Simulation summary

crystal  system  method  remark  result
an isolated pair of neutral Sc and Lu atoms  lowest electronic state found, relative to the separate atoms  scalar-relativistic r2SCAN  not checked against measurements  V(r = 0.7 Å) 599.0 eV; V(r = 0.8 Å) 353.6 eV; V(r = 0.9 Å) 213.1 eV; V(r = 1 Å) 131.8 eV; V(r = 1.1 Å) 83.83 eV; V(r = 1.2 Å) 53.90 eV
free pair of neutral hydrogen and lead atoms  most stable electronic state found, E = 0 for the dissociated atoms  scalar-relativistic ωB97M-V  not checked against measurements  V(r = 0.07 Å) 8794.0 eV; V(r = 0.1 Å) 5002.0 eV; V(r = 0.125 Å) 3410.0 eV; V(r = 0.15 Å) 2428.4 eV; V(r = 0.2 Å) 1353.2 eV; V(r = 0.25 Å) 837.6 eV
single gas-phase pair of neutral Al atoms  most stable electronic state found, E = 0 for the dissociated atoms  scalar-relativistic r2SCAN  not checked against measurements  V(r = 0.35 Å) 1117.2 eV; V(r = 0.4 Å) 816.4 eV; V(r = 0.45 Å) 623.9 eV; V(r = 0.5 Å) 494.4 eV; V(r = 0.6 Å) 291.3 eV; V(r = 0.7 Å) 171.0 eV
free pair of neutral germanium and lanthanum atoms  most stable electronic state found, E = 0 for the dissociated atoms  scalar-relativistic ωB97M-V  not checked against measurements  V(r = 0.3 Å) 10533.1 eV; V(r = 0.35 Å) 7139.1 eV; V(r = 0.4 Å) 4930.0 eV; V(r = 0.45 Å) 3459.4 eV; V(r = 0.5 Å) 2510.6 eV; V(r = 0.6 Å) 1419.1 eV
free pair of neutral xenon and lutetium atoms  most stable electronic state found, E = 0 for the dissociated atoms  scalar-relativistic PBE0  not checked against measurements  V(r = 0.9 Å) 463.4 eV; V(r = 1 Å) 301.2 eV; V(r = 1.1 Å) 201.1 eV; V(r = 1.2 Å) 136.1 eV; V(r = 1.3 Å) 94.38 eV; V(r = 1.4 Å) 65.98 eV
free pair of neutral lithium and technetium atoms  most stable electronic state found, E = 0 for the dissociated atoms  scalar-relativistic Hartree-Fock  not checked against measurements  V(r = 0.8 Å) 67.16 eV; V(r = 0.9 Å) 42.98 eV; V(r = 1 Å) 27.87 eV; V(r = 1.1 Å) 18.56 eV; V(r = 1.2 Å) 12.91 eV; V(r = 1.3 Å) 9.468 eV
free pair of neutral bromine and gold atoms  most stable electronic state found, E = 0 for the dissociated atoms  scalar-relativistic PBE0  not checked against measurements  V(r = 0.8 Å) 599.4 eV; V(r = 0.9 Å) 367.1 eV; V(r = 1 Å) 225.9 eV; V(r = 1.1 Å) 140.2 eV; V(r = 1.2 Å) 87.70 eV; V(r = 1.3 Å) 54.91 eV
free pair of neutral yttrium and zirconium atoms  most stable electronic state found, E = 0 for the dissociated atoms  scalar-relativistic PBE0  not checked against measurements  V(r = 0.3 Å) 9651.9 eV; V(r = 0.35 Å) 6456.6 eV; V(r = 0.4 Å) 4552.4 eV; V(r = 0.45 Å) 3295.7 eV; V(r = 0.5 Å) 2351.7 eV; V(r = 0.6 Å) 1287.3 eV
an isolated pair of neutral Ru and Xe atoms  lowest electronic state found, relative to the separate atoms  scalar-relativistic PBE0  not checked against measurements  V(r = 0.35 Å) 8917.6 eV; V(r = 0.4 Å) 6159.8 eV; V(r = 0.45 Å) 4452.8 eV; V(r = 0.5 Å) 3312.3 eV; V(r = 0.6 Å) 1889.9 eV; V(r = 0.7 Å) 1094.0 eV
an isolated pair of neutral Ne and Sn atoms  lowest electronic state found, relative to the separate atoms  scalar-relativistic LDA  not checked against measurements  V(r = 1.8 Å) 2.156 eV; V(r = 2 Å) 0.826 eV; V(r = 2.2 Å) 0.260 eV; V(r = 2.4 Å) 0.028 eV; V(r = 2.6 Å) -0.056 eV; V(r = 2.8 Å) -0.075 eV
single gas-phase pair of neutral Mg atoms  most stable electronic state found, E = 0 for the dissociated atoms  scalar-relativistic LDA  not checked against measurements  V(r = 1.4 Å) 11.90 eV; V(r = 1.5 Å) 9.431 eV; V(r = 1.6 Å) 7.527 eV; V(r = 1.8 Å) 4.816 eV; V(r = 2 Å) 2.878 eV; V(r = 2.2 Å) 1.564 eV
an isolated pair of neutral He and Co atoms  lowest electronic state found, relative to the separate atoms  scalar-relativistic PBE0  not checked against measurements  V(r = 2 Å) 0.457 eV; V(r = 2.2 Å) 0.378 eV; V(r = 2.4 Å) 0.249 eV; V(r = 2.6 Å) 0.153 eV; V(r = 2.8 Å) 0.090 eV
free pair of neutral niobium and iridium atoms  most stable electronic state found, E = 0 for the dissociated atoms  scalar-relativistic Hartree-Fock  not checked against measurements; lacks spin-orbit coupling, which matters here  V(r = 1.1 Å) 142.2 eV; V(r = 1.2 Å) 86.93 eV; V(r = 1.3 Å) 52.81 eV; V(r = 1.4 Å) 31.55 eV; V(r = 1.5 Å) 18.59 eV; V(r = 1.6 Å) 10.81 eV
free pair of neutral neon and vanadium atoms  most stable electronic state found, E = 0 for the dissociated atoms  scalar-relativistic Hartree-Fock  not checked against measurements  V(r = 1.5 Å) 5.686 eV; V(r = 1.6 Å) 3.716 eV; V(r = 1.8 Å) 1.764 eV; V(r = 2 Å) 1.011 eV; V(r = 2.2 Å) 0.677 eV; V(r = 2.4 Å) 0.486 eV
free pair of neutral hydrogen and antimony atoms  most stable electronic state found, E = 0 for the dissociated atoms  scalar-relativistic PBE0  not checked against measurements  V(r = 1.2 Å) 1.581 eV; V(r = 1.3 Å) -0.317 eV; V(r = 1.4 Å) -1.479 eV
free pair of neutral beryllium and potassium atoms  most stable electronic state found, E = 0 for the dissociated atoms  scalar-relativistic CCSD(T)  not checked against measurements  V(r = 2.2 Å) 1.468 eV; V(r = 2.4 Å) 0.943 eV; V(r = 2.6 Å) 0.477 eV; V(r = 2.8 Å) 0.188 eV; V(r = 3 Å) 0.031 eV
free pair of neutral ruthenium and lanthanum atoms  most stable electronic state found, E = 0 for the dissociated atoms  scalar-relativistic r2SCAN  not checked against measurements; r2SCAN's free La atom has a configuration that isn't the lowest in CCSD(T)  V(r = 1.1 Å) 152.4 eV; V(r = 1.2 Å) 90.72 eV; V(r = 1.3 Å) 52.68 eV; V(r = 1.4 Å) 29.09 eV; V(r = 1.5 Å) 14.41 eV; V(r = 1.6 Å) 5.332 eV
an isolated pair of neutral Rh and Bi atoms  lowest electronic state found, relative to the separate atoms  scalar-relativistic r2SCAN  not checked against measurements  V(r = 0.4 Å) 8315.8 eV; V(r = 0.45 Å) 5815.5 eV; V(r = 0.5 Å) 4200.7 eV; V(r = 0.6 Å) 2350.8 eV; V(r = 0.7 Å) 1364.4 eV; V(r = 0.8 Å) 809.8 eV
an isolated pair of neutral C and Nb atoms  lowest electronic state found, relative to the separate atoms  scalar-relativistic ωB97M-V  not checked against measurements  V(r = 0.4 Å) 991.7 eV; V(r = 0.45 Å) 717.1 eV; V(r = 0.5 Å) 532.0 eV; V(r = 0.6 Å) 307.8 eV; V(r = 0.7 Å) 180.7 eV; V(r = 0.8 Å) 104.8 eV
an isolated pair of neutral Na and Rb atoms  lowest electronic state found, relative to the separate atoms  scalar-relativistic CCSD(T)  not checked against measurements  V(r = 0.5 Å) 859.9 eV; V(r = 0.6 Å) 503.4 eV; V(r = 0.7 Å) 296.8 eV; V(r = 0.8 Å) 181.9 eV; V(r = 0.9 Å) 117.9 eV; V(r = 1 Å) 80.35 eV
free pair of neutral carbon and calcium atoms  most stable electronic state found, E = 0 for the dissociated atoms  scalar-relativistic PBE0  not checked against measurements  V(r = 0.35 Å) 811.7 eV; V(r = 0.4 Å) 585.3 eV; V(r = 0.45 Å) 437.2 eV; V(r = 0.5 Å) 334.9 eV; V(r = 0.6 Å) 200.1 eV; V(r = 0.7 Å) 116.2 eV
free pair of neutral strontium and barium atoms  most stable electronic state found, E = 0 for the dissociated atoms  scalar-relativistic LDA  not checked against measurements  V(r = 1.4 Å) 65.66 eV; V(r = 1.5 Å) 46.65 eV; V(r = 1.6 Å) 33.59 eV; V(r = 1.8 Å) 17.37 eV; V(r = 2 Å) 8.950 eV; V(r = 2.2 Å) 4.658 eV
free pair of neutral lutetium and thallium atoms  most stable electronic state found, E = 0 for the dissociated atoms  scalar-relativistic LDA  not checked against measurements  V(r = 0.45 Å) 7605.3 eV; V(r = 0.5 Å) 5343.2 eV; V(r = 0.6 Å) 2715.9 eV; V(r = 0.7 Å) 1494.1 eV; V(r = 0.8 Å) 859.7 eV; V(r = 0.9 Å) 512.1 eV
free pair of neutral fluorine and argon atoms  most stable electronic state found, E = 0 for the dissociated atoms  scalar-relativistic CCSD(T)  not checked against measurements  V(r = 2.4 Å) 0.075 eV